[harmonic transition-state theory on rev-vdW-DF2] the reaction Ta(NH2)I5* → Ta(NH2)I4* + I* on N-terminated ε-TaN(10-11) (remark: this method missed its lab check on barriers; no saddle, as the path falls straight to the products): log₁₀ of the forward rate constant kf (s⁻¹) at 200 °C = 11.9, log₁₀ of the forward rate constant kf (s⁻¹) at 300 °C = 12.0, log₁₀ of the forward rate constant kf (s⁻¹) at 400 °C = 12.0, log10 of the reverse rate constant in s⁻¹ at 300 °C, per site at unit coverages = -19.3
[ωB97M-V/SMD//B3LYP-D4] transition state 2 of the aqueous SiF3-NHSi(NH2)3 + H3PO4 reaction (Si-N cleavage, silicon nitride cluster model), 3 further explicit waters, etchant at 1 mol/L, associative path; at this point: 2 H transfers: Wiberg bond index of the Si–N bond to the leaving group = 0.60, partial charge on the central Si from IAO population analysis = 1.98 e, IAO partial charge of the leaving nitrogen atom = -1.08 e
[DD-PBE0 on HSE06 geometries] α-aluminum(III) oxide, Ir interstitial defect, charge 0, spin 1/2, about C1 symmetry, nucleus: Al with 6 O at 1.85 to 1.97 Å, 4.11 Å from the atom with the most spin (remark: this charge is never the stable one; the isotropic part lacks core polarization): isotropic component of the aluminum-27 hyperfine interaction = 16.5 MHz, ²⁷Al dipolar hyperfine coupling b (A∥ = a_iso + 2b) = 1.43 MHz
[r2SCAN molecular dynamics] non-crystalline SiO2 with OH, rearranged, then with added HF at an areal density of 4.1 nm⁻², recoil ejection of SiF2(OH) from the surface, surface-normal impulse toward the vacuum on all of SiF2(OH), linked to the slab by 1 Si–O bond, its Si located 2.76 Å below the uppermost atom, 1.45 nm² cell at 0 K (remark: not checked against measurements; may be off, as the trajectory didn't conserve energy well; a weaker kick sends it skimming sideways, and might free it in the end; a learned potential made the glass; the threshold for a recoil of one of its atoms alone could be quite different): Eth for recoil ejection = 14.9 eV, recoil threshold in units of the frozen-atom removal energy = 2.06
[r2SCAN meta-GGA] amorphous indium-gallium oxide (1:5 In:Ga), Ga atom (bonded to 4 O; 2.90 Å from the defect) at interstitial H (charge -1; as a hydroxyl; nearest metals Ga at 2.5 Å, In at 2.7 Å, Ga at 2.7 Å, Ga at 2.9 Å and Ga at 2.9 Å) (remark: such values missed their lab check; a learned potential made the glass; metals trap two of the electrons, and in HSE06 such forms are almost never as stable as charge +1): ⁷¹Ga QCC (C_Q) = 15.5 MHz, EFG asymmetry parameter η = 0.84
[PBEsol ΔSCF on r2SCAN geometries] baddeleyite-type hafnium(IV) oxide, Lu substituting for Hf paired with a Li interstitial defect, charge 0, atom: O with 1 Li at 1.81 Å, 2 Hf at 2.05 to 2.12 Å and 1 Lu at 2.21 Å, 1.8 Å from the defect (remark: such values missed their lab check): oxygen 1s core-electron binding energy minus its value at the same site in the defect-free lattice = -0.03 eV, O 1s binding energy minus its site-averaged value in the defect-free lattice = -0.27 eV
[HSE06 (relaxed in HSE06)] chlorine interstitial defect in a-Ga-Zn-O, Ga/Zn = 1/5, Fermi level at the conduction band edge, relative to ½Cl2 (remark: a learned potential made the glass; not checked against measurements): site-to-site variation (standard deviation) of ΔHf for the defect with charge -1 = 0.38 eV
[rev-vdW-DF2] O diffusion into the Si-terminated TaSi2(10-12) surface, weakest-bound of 10 O adatoms per supercell (9.8 atoms/nm²), from its preferred subsurface site in the top 2.15 Å to its preferred site 2.15 to 4.3 Å below the surface, others still adsorbed (remark: not checked against measurements; the saddle leads to a state with a displaced host atom): energy barrier for the entire pathway, neglecting zero-point vibrational energy = 3.84 eV, change in the energy barrier on including zero-point energy = -0.03 eV, kinetic prefactor (300 °C) = 6.9e+12 s⁻¹
[r2SCAN meta-GGA] O on N's site with added H near the interface of Al2O3 on GaN(0001), 4.1 Å into the GaN from interface 1, the Ga face, (0001), of GaN against Al2O3 (remark: one site in one model; the passivant doesn't stay bonded at the defect; not checked against measurements): binding energy of H (positive for bound) referenced to the H interstitial 5.1 Å deep in GaN, EF at the conduction-band minimum of GaN = 1.08 eV
[r2SCAN meta-GGA] amorphous oxide with a metal composition of In:Ga:Zn = 3:2:1, In atom (bonded to 5 O; 3.14 Å from the defect) at interstitial H (charge +1; as a hydroxyl; nearest metals Ga at 2.5 Å, In at 2.7 Å, Zn at 2.8 Å, Ga at 3.1 Å and In at 3.1 Å) (remark: such values missed their lab check, which had only other elements; a learned potential made the glass; includes a lasting rearrangement of the glass): ¹¹⁵In NQCC (C_Q) = 267 MHz, EFG asymmetry parameter η = 0.40
[LAK ΔSCF on r2SCAN geometries] amorphous indium-zinc oxide (1:2 In:Zn), O atom (of those within 4 Å) whose 1s level changes most at interstitial H (charge -1) (remark: not checked against measurements; a learned potential made the glass; some sites may ionize in a larger cell; some sites aren't minima in HSE06; some sites include a lasting rearrangement of the glass; most sites probably have a lower form): 1σ of the O 1s CLS (N = 28 sites) = 0.37 eV
[HISS] In on Hf's site near the interface of amorphous HfO2 on amorphous InGa3Zn2O8, 1.4 Å into the amorphous HfO2 from interface 2, at a site bonded to 6 O (remark: one site in one model; shallow levels aren't counted): stable charge state at the VBM of amorphous InGa3Zn2O8 = 1 e, stable defect charge for the Fermi level at the bottom of the conduction band of amorphous InGa3Zn2O8 = -1 e